- niobium at the coincidence interface joining Ru(0001) to β-Si3N4(0001), solute coverage 1 atom per 1.58 nm², 25:3 coincidence cell, 30° rotation, Si3N4 strained 2.6% and 2.6%: RPBE (remark: not checked against measurements; an idealized interface, with no sites tried inside the Si3N4) minimum segregation energy over all sites, relative to a substitutional site in bulk Ru (negative if bound) -1.05 eV
- clean β-Si3N4(10-10) surface, C atom (bonded to O, and to 2 N of the surface) of intact adsorbed CO, 0.76 nm⁻² coverage: r²SCAN ΔSCF on r²SCAN+rVV10 geometries (remark: its lab check passed, but had no case like this; a bond of the surface opens; less sure, as electrons probably drifted into a level that the hole pulls down) BE(C 1s) relative to E_vac of the surface prior to adsorption (single-line experimental calibration) 293.73 eV